We ran PBEsol on RuIr$_2$Si$_2$ (space group P$\bar{3}$m1) and found that its cell volume per atom is 13.9 Å³ per atom.
We ran LDA on Sn$_2$BiSbS$_5$ (space group Cmc2$_1$) (remark: doubtful: the gap is so narrow that the bands may be crossed or inverted) and found that its computed lowest direct bandgap is 0.485 eV.
We ran LDA on ScSiSe$_3$ (space group P$\bar{3}$1m) (remark: without LO-TO splitting) and found that its top zone-centre optical mode is 574 cm^-1.
When C4H5NO4S (space group P-1) (+2% biaxial strain in the (100) plane) is calculated with HISS, the computed band gap is 5.40 eV.
We ran r2SCAN on NbCoCu$_4$ (space group F$\bar{4}$3m) ((001) in-plane biaxial strain of +1.5%) (remark: doubtful: the average over energy may be far from the value at the Fermi level itself, and can even change the other way) and found that its DOS within ~0.2 eV of E$_F$ is 0.376 states/eV per atom.
We ran rVV10 on Nb2SnTe6 (space group C2/m) and found that its computed band gap is 0.00 eV.
We ran PBEsol on Ba$_2$In$_7$Sn (space group P$\bar{4}$m2) (uniaxial [110] strain of -1.5%) and found that its cell volume per atom is 29.4 Å³ per atom.
When Au$_4$TeO$_5$ (space group I4mm) is calculated with r2SCAN, the cell volume per atom is 15.6 Å³ per atom.
When Pd$_2$Ga$_3$ (space group P6$_3$/mmc) is calculated with HSE06, the softest optical mode frequency at q = 0 (negative if unstable) is 65.33 cm^-1.
When K$_2$PdF$_3$I (space group Amm2) is calculated with HSE06, the computed band gap is 1.72 eV.
When In4Al3As4P3 (space group R3m) (at 3 GPa) is calculated with GFN1-xTB (tight binding), the cell volume per atom is 23.5 Å³ per atom.
We ran LDA on MgZnSe$_2$ (space group P$\bar{6}$m2) and found that its formation energy from the elements is -0.80 eV/atom.
When MgZn5S5Se (space group P3m1) is calculated with SevenNet-l3i5 (machine-learned potential), the G$_H$ is 25.71 GPa, the Hill-averaged Young's modulus is 68.15 GPa, the second-order elastic constant C$_{11}$ is 106.3 GPa, the second-order elastic constant C$_{12}$ is 47.23 GPa, the second-order elastic constant C$_{13}$ is 40.75 GPa and the second-order elastic constant C$_{33}$ is 114.8 GPa.
When C$_2$H$_6$Zn (space group P2$_1$/c) is calculated with DD-RSH-CAM, the computed lowest direct bandgap is 7.440 eV.
We ran PBEsol on Nb$_2$Mo$_5$W$_5$ (space group P2/c) ((001) in-plane biaxial strain of +0.5%) and found that its DOS within ~0.4 eV of E$_F$ is 0.498 states/eV per atom, its energy relative to the unstrained structure is 1.287 meV/atom and its mean in-plane normal stress in the tension-positive convention is 2.654 GPa.
We ran r2SCAN+D3(BJ) on I (space group I4/mmm) (at 2 GPa) and found that its DOS within ~0.2 eV of E$_F$ is 0.455 states/eV per atom and its Fermi velocity averaged over the Fermi surface is 13.28 10⁵ m/s.